Simulation summary

Compound; Case; Method; Remark; Average length of the bonds undergoing the stretching vibration [Å]
H-terminated Si(001)-(2×1); "band of the Si-H stretch of SiH bonded to three Si (2 modes per cell) at the reacting site after the step H* + H* → H2(g) (with one atom from each of two neighbouring top atoms that aren't dimerised (SiH-H and SiH-H); each site atom also has an outer H), 2.4 nm² cell"; DFT-PBEsol; the product may have lower forms; 1.506
NH2-functionalized (101) face of α-cristobalite SiO2 (4.9 groups/nm²); "band of the C-H stretch of CH3 bonded to N (the lower in wavenumber of 2 such; one mode per cell) at the reacting site after the step N-H* + Hf(NEtMe)4 → N-Hf(NEtMe)3* + HNEtMe, 1.6 nm² cell"; DFT-PBEsol; "one of several forms of this termination; the product may have lower forms"; 1.115